Calculations on Mg on CdS(000-1) with r2SCAN with HSE06 band edges (remark: this method failed a lab check: a barrier's change between two contacts on one III–V crystal; this method failed a lab check: a barrier's change between two nitrides or other such compounds on Si or Ge) yield a Schottky barrier Φn of 0.01 eV and a Schottky barrier Φp of 2.15 eV.

With r2SCAN+rVV10 with HSE06 band edges, we obtain for Co(0001) on CaF2(110) (fluorite structure) a Schottky barrier Φn of 4.36 eV.

Calculations on Ti5Sn3 on CdS(10-10) with r2SCAN with HSE06 band edges (remark: this method failed its lab check) yield a Schottky barrier Φn of -0.02 eV and a Schottky barrier Φp of 2.18 eV.

With r2SCAN with HSE06 band edges, we obtain for a Zr2Si contact to H-terminated diamond(110) (remark: this method failed its lab check) a Schottky barrier Φn of 4.48 eV and a Schottky barrier Φp of 0.82 eV.

Calculations on Cmcm CaAg(001) on F-43m ZnSe(110) with r2SCAN+rVV10 with HSE06 band edges (remark: this method failed a lab check: a barrier's change between two metals on one substrate) yield a Schottky barrier Φn of 0.95 eV and a Schottky barrier Φp of 1.39 eV.

Calculations on a TbMg(110)/MgF2(110) Schottky contact with r2SCAN+rVV10 with HSE06 band edges (remark: this method failed a lab check: a barrier's change between two metals on one substrate; 4f levels left out) yield a Schottky barrier Φn of 2.02 eV and a Schottky barrier Φp of 7.61 eV.

Calculations on a V2AlC(0001)/AgLaOS(001) Schottky contact with r2SCAN+rVV10 with HSE06 band edges (remark: this method failed a lab check: a barrier's change between two metals on one substrate) yield a Schottky barrier Φn of 1.64 eV and a Schottky barrier Φp of 0.75 eV.

With r2SCAN with HSE06 band edges, we obtain for an AuGa2 contact to AlN(000-1) (remark: this method failed its lab check) a Schottky barrier Φn of 2.60 eV and a Schottky barrier Φp of 3.01 eV.

With r2SCAN+rVV10 with HSE06 band edges, we obtain for ML PtS2 on a Ta2Se electrode (remark: this method failed a lab check: a barrier's change between two contacts, against spectra) a Schottky barrier Φn of 0.449 eV and a Schottky barrier Φp of 2.202 eV.

Calculations on tin replacing silicon at the interface between TiSi(001) and Si(111) (1.95×10¹⁴/cm²) with HSE06 hybrid DFT (remark: an idealized interface; the same calculation in r2SCAN failed its lab check) yield a ΦBn of 0.30 eV and a p-type Schottky barrier height of 0.85 eV.

Calculations on a PdSi contact to BP(001) with r2SCAN with HSE06 band edges (remark: this method failed a lab check: a barrier's change between two contacts on one III–V crystal; this method failed a lab check: a barrier's change between two nitrides or other such compounds on Si or Ge) yield a Schottky barrier Φn of 1.16 eV and a Schottky barrier Φp of 0.79 eV.

With r2SCAN+rVV10 with HSE06 band edges, we obtain for the Ti(0001)–YAlO3(100) interface a Schottky barrier Φn of 2.18 eV.